DFT results

Pb<sub>2</sub>ZrTiO<sub>6</sub>(110) [perovskite (100)]/orthorhombic SrZrO<sub>3</sub>(010) by r2SCAN+rVV10 with HSE06 band edges (remark: this method missed its lab check) -> conduction-band edge of Pb<sub>2</sub>ZrTiO<sub>6</sub> above that of SrZrO<sub>3</sub> -1.16 eV